| Crystal | Symmetry | System | Theory | Remark | Result |
|---|---|---|---|---|---|
| SnMnCu2 | Ama2 | (100) slab, 4.3 Å film | DFT (PBE) | not the ground state | density of states within about 0.2 eV of the Fermi energy 0.549 states/eV per atom; near-EF spin polarization -13.81 %; largest single-site spin moment (m_max) 3.832 μ_B |
| Ti3Zr | P63/mmc | (0001) slab, 9.4 Å film | DFT (PBE) | - | density of states within about 0.2 eV of the Fermi energy 1.605 states/eV per atom |
| Al9Pt2 | P21/c | (001) slab, 13.2 Å film | WC | - | density of states within about 0.2 eV of the Fermi energy 0.307 states/eV per atom |
| MnP | - | (001) film, about 9 Å thick, with As for the outermost P | DFT-LDA | doubtful: the cells may be in different spin or electronic states, so their differences needn't come from the stated change | density of states within about 0.2 eV of the Fermi energy 0.795 states/eV per atom; near-EF spin polarization -17.52 %; largest single-site spin moment (m_max) 1.713 μ_B |
| ZrCo2Si2 | I4/mmm | (100) slab, 5.6 Å film | r2SCAN meta-GGA | - | density of states within about 0.2 eV of the Fermi energy 0.974 states/eV per atom |
| TaMo | Cmmm | - | DFT (PBEsol) | - | density of states within about 0.2 eV of the Fermi energy 0.726 states/eV per atom; average vF 6.459 10⁵ m/s |
| tetragonal MoGe2 | - | (001) slab, 12.3 Å film | DFT (PBE) | - | density of states within about 0.2 eV of the Fermi energy 0.624 states/eV per atom |
| Ta3GeSi5 | - | (001) film, about 13 Å thick ({0001} on the underlying hexagonal axes), with Ga for the outermost Si | DFT (PBEsol) | - | density of states within about 0.2 eV of the Fermi energy 0.480 states/eV per atom |